Computed values

RuSn2 (space group I4/mcm); LDA; theoretical VBM–CBM gap: 0.00 eV
YAlO2S (space group P4mm), -3.6% biaxial strain in the (001) plane, other dimensions held; PBE0; theoretical VBM–CBM gap: 5.61 eV
SrScAg2Ga2 (space group P-3m1); GGA-PBEsol; theoretical VBM–CBM gap: 0.00 eV
CH₃N₃O₂S (space group No. 2); HSE06+D3(BJ); theoretical VBM–CBM gap: 5.61 eV